crystal	symmetry	case	method	remark	E_surf [J/m^2]
Cu₃Sn	P6₃/mmc, #194	(0001) slab, 4.3 Å slab	WC	doubtful: it includes the strain energy of another functional's geometry	1.39